PBEsol run on trigonal CoIr(10-11) surface (P-3m1, No. 164), 8.8-Å-thick slab finished: total magnetic moment per atom = 0.84 Bohr magnetons per atom
HSE06 run on trigonal B2Hf (P-3m1, No. 164), S_B center, site fraction 1/36 finished: density of electronic states g(E) within roughly 0.4 eV on either side of the Fermi level = 0.154 states/eV per atom